Computed values

formula  symmetry  method  remark  formation enthalpy [eV/atom]  measured
CdO2Zn  P3m1  r²SCAN  -  -1.37  -
GeHfO8SnZr  I-4  PBE  doubtful: it includes the strain energy of another functional's geometry  -2.47  -
MoO6Te  P4/mmm  LAK  doubtful: it includes the strain energy of another functional's geometry  -1.51  -
Cu2NPPb  P4/mmm  PBE  -  0.51  -
Ca2O6TiZr  P4/mmm  r²SCAN+rVV10  doubtful: it includes the strain energy of another functional's geometry  -3.46  -
Hg2MgTe3  P3m1  AM05  -  -0.39  -
LiTe2Y  R-3m  PW91  doubtful: it includes the strain energy of another functional's geometry  -1.34  -
CuMo  P4/mmm  PBE  -  0.24  -
CdPbSeTe  P3m1  PBEsol  -  -0.30  -
CNa2SeZn2  P4mm  RPBE+D3  doubtful: it includes the strain energy of another functional's geometry  -0.06  -
As3K5Sr2  I4/mmm  PBE  -  -0.58  -
GeHfO8Ti2  P422  PBEsol  -  -2.71  -
O6PbPt2Sr  P-6m2  LAK  -  -1.29  -
paraelectric lithium metaniobate  -  WC  -  -2.75  LiNbO3 (R3c): formation enthalpy = -1338 kJ/mol
Pd2Ni2GeSi3  Pm  MACE-MPA-0 (machine-learned potential)  -  -0.48  -
TaNbMo2  C2/m  PET-OMat-S (machine-learned potential)  -  -0.08  -